DFT results

Crystal; Space group; Method; Remark; Result
trigonal AgCaYF6; #143; WC; doubtful; direction-averaged hole mass m_h (harmonic mean) 6.177 m_0
rhombohedral KRhSe2; #166; vdW-DF3-opt2; -; direction-averaged hole mass m_h (harmonic mean) 1.181 m_0
rhombohedral CaLa2ZrO6; #148; optB88-vdW; -; direction-averaged hole mass m_h (harmonic mean) 2.100 m_0
rhombohedral HgMg2S2Se; #160; MVS; -; direction-averaged hole mass m_h (harmonic mean) 0.478 m_0
tetragonal zinc molybdate (ZnMoO4); #88; vdW-DF3-opt2; -; direction-averaged hole mass m_h (harmonic mean) 3.393 m_0
orthorhombic Rb2InGaH4; #38; DFT-PBEsol; doubtful; direction-averaged hole mass m_h (harmonic mean) 0.261 m_0
Au3VTe4; P-43m; DFT-r2SCAN; -; "direction-averaged hole mass m_h (harmonic mean) 0.291 m_0; G_VRH 14.43 GPa; Young's modulus E in the Hill approximation 37.24 GPa; C11 48.50 GPa; C12 20.10 GPa"
orthorhombic MgHgS2; #31; DFT-r2SCAN; -; direction-averaged hole mass m_h (harmonic mean) 0.944 m_0
Sr2ScIn3O8; Cm; DFT-r2SCAN; doubtful; direction-averaged hole mass m_h (harmonic mean) 3.107 m_0
SrCoO6Cl; P312; MS2; -; direction-averaged hole mass m_h (harmonic mean) 4.451 m_0
monoclinic K2H2Se; #15; DFT-r2SCAN; doubtful: this method may have relaxed the cell to another structure than the given one; direction-averaged hole mass m_h (harmonic mean) 4.333 m_0
Na2LiTaO4; Cm; DFT-r2SCAN; doubtful; direction-averaged hole mass m_h (harmonic mean) 1.750 m_0
Cd5S4Te; R3m; r²SCAN+D3(BJ); doubtful: the gap is so narrow that the bands may be inverted; direction-averaged hole mass m_h (harmonic mean) 0.268 m_0
tetragonal LiMg2AlO4; #121; DFT-r2SCAN; doubtful; direction-averaged hole mass m_h (harmonic mean) 3.674 m_0
tetragonal BeCd4Te5; #82; mBEEF; -; direction-averaged hole mass m_h (harmonic mean) 0.253 m_0
hexagonal InGaScP3; #186; r²SCAN+rVV10; -; direction-averaged hole mass m_h (harmonic mean) 0.376 m_0
monoclinic SnGe5S2Te4; #8; rev-vdW-DF2; -; direction-averaged hole mass m_h (harmonic mean) 0.340 m_0
Ba2HgO3; R-3m; DFT-r2SCAN; -; direction-averaged hole mass m_h (harmonic mean) 1.888 m_0
trigonal Mg2Cd4S3Se3; #156; r²SCAN+D3(BJ)-ATM; -; direction-averaged hole mass m_h (harmonic mean) 0.501 m_0
tetragonal AgCuAsO4; #82; HISS; doubtful: it relaxed to a cell whose proportions differ from the given one's by over 8%; "direction-averaged hole mass m_h (harmonic mean) 2.309 m_0; G_VRH 22.98 GPa; Young's modulus E in the Hill approximation 61.39 GPa; C11 161.1 GPa; C12 72.07 GPa; C13 52.66 GPa"
rhombohedral SrCaS2; #166; PBEsol+D3(BJ); -; direction-averaged hole mass m_h (harmonic mean) 0.468 m_0
monoclinic Sb4Se4ICl3; #8; r²SCAN+D3(BJ); -; "direction-averaged hole mass m_h (harmonic mean) 0.918 m_0; highest phonon frequency at q = 0 for the cell used in the calculation 244.0 1/cm; mixing energy relative to SbSeCl and SbSeI in the R-3m structure 1.743 meV per atom"
TlHgRhI6; P312; DFT-PBEsol; -; "direction-averaged hole mass m_h (harmonic mean) 0.692 m_0; G_VRH 5.00 GPa; Young's modulus E in the Hill approximation 13.71 GPa; C11 32.33 GPa; C12 21.58 GPa"
rhombohedral In4AlAsP4; #160; DFT-PBEsol; -; "direction-averaged hole mass m_h (harmonic mean) 0.138 m_0; G_VRH 32.86 GPa; Young's modulus E in the Hill approximation 84.82 GPa; C11 117.8 GPa; C12 45.40 GPa"
cubic VPtGa; #216; DFT-r2SCAN; -; direction-averaged hole mass m_h (harmonic mean) 0.393 m_0
rhombohedral Mg3ZnS3Te; #160; DFT-r2SCAN; doubtful; direction-averaged hole mass m_h (harmonic mean) 0.579 m_0
Zn2Mg2SeTe3; R3m; optB86b-vdW; -; direction-averaged hole mass m_h (harmonic mean) 0.267 m_0
Sn3ZrSe8; P-3m1; r²SCAN+rVV10; -; direction-averaged hole mass m_h (harmonic mean) 0.316 m_0
tetragonal Ag2HgGeS4; #82; DFT-r2SCAN; doubtful; direction-averaged hole mass m_h (harmonic mean) 0.847 m_0
tetragonal CuGa3P2Se2; #115; DFT-PBEsol; -; "direction-averaged hole mass m_h (harmonic mean) 0.192 m_0; G_VRH 39.34 GPa; Young's modulus E in the Hill approximation 100.9 GPa; C11 138.5 GPa; C12 33.74 GPa"
trigonal TiHf2O6; #162; DFT-r2SCAN; -; direction-averaged hole mass m_h (harmonic mean) 0.820 m_0
monoclinic Cu2AlGaSe2Te2; #5; r²SCAN+D4; -; "direction-averaged hole mass m_h (harmonic mean) 0.269 m_0; highest phonon frequency at q = 0 for the cell used in the calculation 335.4 1/cm; mixing energy relative to CuAlSeTe and CuGaSeTe in the I212121 structure 0.819 meV per atom"